Calculations on B4 Fe7 Ni1 (space group Cmm2) with revPBE yield a density of states within about 0.4 eV of the Fermi level of 0.753 states/eV per atom, a spin polarisation near the Fermi level of -14.39 % and a largest spin moment on one atom of 1.943 μB. With optB88-vdW, we obtain for C8 Ta7 Zr1 (space group P2/m) (under an applied pressure of 7.5 GPa) a density of states within about 0.4 eV of the Fermi level of 0.310 states/eV per atom. Calculations on Nb1 S8 V2 W1 (space group Imm2) with DFT-r2SCAN yield a density of states within about 0.4 eV of the Fermi level of 0.556 states/eV per atom. Calculations on stannite-type Cu₂CoSiS₄ with DFT-PBEsol yield a density of states within about 0.4 eV of the Fermi level of 0.424 states/eV per atom and a largest spin moment on one atom of 1.876 μB. With DFT-PBE, we obtain for N3 Pb3 V1 (space group Cmcm) a density of states within about 0.4 eV of the Fermi level of 0.330 states/eV per atom. Calculations on Al5 Co2 (space group P6₃/mmc) (+1.6% biaxial strain parallel to (0001)) with WC yield a density of states within about 0.4 eV of the Fermi level of 0.288 states/eV per atom. With DFT-PBEsol, we obtain for Pt1 Ti1 (space group P4/mmm) a density of states within about 0.4 eV of the Fermi level of 1.126 states/eV per atom. Calculations on Au3 Pd5 Sn8 (space group Pm) (at the lattice parameters of Au₃Cu₅Sn₈) with DFT-PBE yield a density of states within about 0.4 eV of the Fermi level of 0.409 states/eV per atom.